a shorted capacitor of polar (Pca21) Hf0.5Zr0.5O2 (111) between Ru(0001) electrodes, 6 cation planes thick, ordered alloy, hcp Ru strained to fit the film, abrupt single-domain model, polarization counted from cubic fluorite, with 1/2 O removed for each outermost cation at its top interface, polarized toward the top interface
functional: PBEsol with a finer k-mesh on r2SCAN+rVV10 geometries
remark: not checked against measurements; includes any change in the interface's reconstruction
uncorrected energy cost of removing oxygen from the stoichiometric interface, with O2 at 0 K as reference: 3.51 eV per O removed

a shorted capacitor of polar (Pca21) Hf0.5Zr0.5O2 (001) between W(110) electrodes, 8 cation planes thick, ordered alloy, bcc W strained to fit the film, abrupt single-domain model, polarization counted from cubic fluorite, with 1 O removed for each outermost cation at its top interface, polarized away from the top interface
functional: PBEsol on r2SCAN+rVV10 geometries
remark: not checked against measurements; includes any change in the interface's reconstruction
uncorrected energy cost of removing oxygen from the stoichiometric interface, with O2 at 0 K as reference: 4.24 eV per O removed

zero-bias junction of FE Hf0.5Zr0.5O2(001) (Pca2_1) with Ti-terminated TiN(111) on both sides, 8 cation planes thick, ordered alloy, rock-salt TiN strained to fit the film, abrupt single-domain model, polarization counted from cubic fluorite, with 1/6 O removed for each outermost cation at its top interface, polarized away from the top interface
functional: LDA on r2SCAN+rVV10 geometries
remark: not checked against measurements; the film became distorted at an interface; the reference film became distorted at an interface; includes any change in the interface's reconstruction
uncorrected energy cost of removing oxygen from the stoichiometric interface, with O2 at 0 K as reference: 6.02 eV per O removed

orthorhombic (Pca2_1) Hf0.5Zr0.5O2(001) ferroelectric capacitor with Mo(110) electrodes at zero bias, 8 cation planes thick, ordered alloy, bcc Mo strained to fit the film, abrupt single-domain model, polarization counted from cubic fluorite, with 1/6 O removed for each outermost cation at its top interface, polarized toward the top interface
functional: LDA on r2SCAN+rVV10 geometries
remark: not checked against measurements; includes any change in the interface's reconstruction
uncorrected energy cost of removing oxygen from the stoichiometric interface, with O2 at 0 K as reference: 4.45 eV per O removed